{"compound": "NH2/NH-terminated β-Si3N4(0001) (6.0 NH2 nm⁻², 6.0 NH nm⁻²)", "system": "band of the scissor of NH2 bonded to Si (2 modes per cell) at the reacting site before the step N-H* + SiMe2(NMe2)2 → N-SiMe(NMe2)2* + CH4, supercell cross-section 1.5 nm²", "method": "rev-vdW-DF2", "remark": "not checked against measurements", "integrated IR absorption intensity per cell, polarised along the surface normal [km/mol]": 57}
{"compound": "a-SiO2 terminated by OH at an areal density of 4.1 nm⁻²", "system": "band of the O-H stretch of OH bonded to Si (2 modes per cell) at the reacting site before the step O-H* + HfCl4 → O-HfCl3* + HCl, supercell cross-section 1.5 nm²", "method": "DFT (PBEsol)", "remark": "not checked against measurements; one small patch, and a learned potential made the glass; rough, from few k-points", "infrared band strength per cell, summed over the two in-plane axes [km/mol]": 110}